Simulation summary

crystal & symmetry & system & method & remark & ¹³C hyperfine tensor eigenvalue with the smallest absolute value [MHz] & A(¹³C) principal value (second largest in magnitude) [MHz] & ¹³C hyperfine tensor eigenvalue with the largest absolute value [MHz] & core spin-polarisation contribution to the ¹³C Fermi contact term [MHz] \\
\hline
cubic C & Fd-3m & substitutional Mg adjacent to substitutional O, charge +1, spin 3/2, about Cs symmetry, nucleus: C with 3 C at 1.50 to 1.51 Å and 1 Mg at 2.04 Å, 4.27 Å from the atom with the most spin & HSE06 & the ground state is unsure & 23.2 & 23.5 & 66.0 & -16.1 \\
4H-SiC & P63mc & C on Si's site next to vanadium (V, which isn't a vacancy) on Si's site, 4H polytype, charge 0, spin 1/2, on the quasi-cubic site of Si and the quasi-cubic site of Si, about C1 symmetry, nucleus: C with 3 Si at 1.87 to 1.88 Å and 1 V at 1.99 Å, 1.99 Å from the atom with the most spin & HSE06 & - & -17.7 & -20.0 & -21.4 & 3.21 \\